Ca3 Cu2 Mg1 (P4/mmm), -0.5% equibiaxial strain in (100) by LDA -> DOS near EF (about ±0.2 eV) 0.809 states/eV per atom, strain-induced change in total energy 0.242 meV atom⁻¹, average in-plane stress (tensile positive) -0.329 GPa
Li1 Se8 (C2/m) by HSE06+D3(BJ) -> DOS near EF (about ±0.2 eV) 0.212 states/eV per atom
Al2 Mg6 N1 (Fm3̄m), lattice parameters set to Mg₆In₂N values by PBEsol -> DOS near EF (about ±0.2 eV) 0.458 states/eV per atom
Cu2 Mg1 Sr1 Zn2 (P3̄m1) by HSE06 -> DOS near EF (about ±0.2 eV) 0.400 states/eV per atom, Hill-averaged shear modulus GH 24.81 GPa, modulus of elasticity (Hill average) 63.82 GPa, elastic constant C11 98.90 GPa, elastic constant C12 36.75 GPa, elastic constant C13 29.54 GPa